First-principles data

DFT (r2SCAN) predicts that Cu₁₉Ge (P4/mmm, No. 123) has a heat of formation of 0.01 eV/atom.
DFT (r2SCAN) gives BiLa₃O₆ (I2₁3, No. 199) a heat of formation of -3.06 eV/atom.
DFT (r2SCAN) predicts that SmZn3P3 (P63/mmc) has a heat of formation of -0.74 eV/atom.
DFT (r2SCAN) gives In₂BaF₈ (C2/m, No. 12) a heat of formation of -3.22 eV/atom.
hybrid DFT (HSE06) gives In₅Bi₃O₁₂ (Ia3̄d, No. 230) a heat of formation of -1.32 eV/atom.
DFT (r2SCAN) predicts that Mg4Sb2O9 (P-3c1) has a heat of formation of -2.38 eV/atom.
DFT (r2SCAN) predicts that rock-salt ZrC (Fm3̄m, No. 225) (ISPIN = 1) has a heat of formation of -1.00 eV/atom. Experimentally, ZrC (Fm-3m) has a formation enthalpy of -44.1 kcal/mol, or -0.956 eV/atom (298 K).
HSE06+D3 gives DyKTe₂ (R3̄m, No. 166) a heat of formation of -1.63 eV/atom.